{"formula": "Na2Ni2O4I", "sg": "P-1", "xc": "DFT-r2SCAN", "volume [Å³ per atom]": 14.8}
{"formula": "BST50", "sg": "R3m, rhombohedral", "xc": "DFT-r2SCAN", "density [g/cm³]": 5.54, "energy above competing phases [meV/atom]": 8, "cohesive energy [eV/atom]": 6.45}
{"formula": "SmRhSe", "sg": "F-43m", "xc": "DFT-PBE", "density [g/cm³]": 8.39, "energy above competing phases [meV/atom]": 238, "states at Fermi level [per eV per atom]": 0.02}
{"formula": "Co3Sb4O6F6", "sg": "I-43m, cubic", "xc": "DFT-PBE", "computed least direct gap [eV]": 0.34}